Calculated properties

H at an interstitial site near the interface between (001)-oriented bixbyite In$_{2}$O$_{3}$ and an amorphous Al$_{2}$O$_{3}$ overlayer, 0.9 Å into the bixbyite In2O3 from interface 1, bonded to 1 O at charge +1, bonded to 1 Al + 1 In at charge -1; TASK (remark: one site in one model; one charge is only metastable; includes a wider rearrangement of the stack; its depth differs with its charge; the same calculation in HSE06 missed its lab check); transition level above valence band of bixbyite In2O3 (+1/0): 5.11 eV; transition level above valence band of bixbyite In2O3 (+1/-1): 3.23 eV